{"formula": "monoclinic Cl5F3H4Na4", "sg": "Cm", "xc": "HSE06", "enthalpy of mixing ΔH_mix from the Pnnm end members NaHF2 and NaHCl2 [meV/atom]": 13.93}